Formula	Symmetry	Case	Theory	Remark	Net magnetic moment [μB per atom]
BaCoP2V	I-4m2, no. 119	1.5 GPa	DFT-r2SCAN	-	0.45
Fe3Mn2Ni3Pt2	P4/mmm, no. 123	-	HISS	not the ground state	2.03